Computed values

## Cu2ZnGeSe2S2 (Fmm2)
DFT-r2SCAN results
gap slope with pressure: 46.5 meV/GPa
calculated gap slope with log volume: -3.49 eV
calculated least direct gap slope with log volume: -3.49 eV
hydrostatic bulk modulus: 75.0 GPa

## HfPt8Cu2 (C2/m)
DFT-r2SCAN results
volume: 15.1 Å³/atom

## HfRu$_6$Ga$_5$ (Cmmm, #65)
DFT-r2SCAN results
mean Bader basin volume (Hf): 11.6 Å³
mean Bader basin volume (Ru): 16.7 Å³
mean Bader basin volume (Ga): 11.3 Å³

## ReAlGe (I4mm, #107)
r2SCAN shifted to the HSE06 gap results
refractive index at 589 nm (across c): 4.42
refractive index at 589 nm (along c): 5.52